First-principles data

| formula | symmetry | system | method | remark | Hf-N bond length (4 nearest N atoms) [angstrom] | stretching force constant between hafnium and each of its 4 nearest nitrogen atoms [eV/Å²] |
|---|---|---|---|---|---|---|
| BN | F-43m | Hf on B's site, charge +1 | HSE06 | from a small supercell, whose images affect the defect strongly | 1.89 | 33.2 |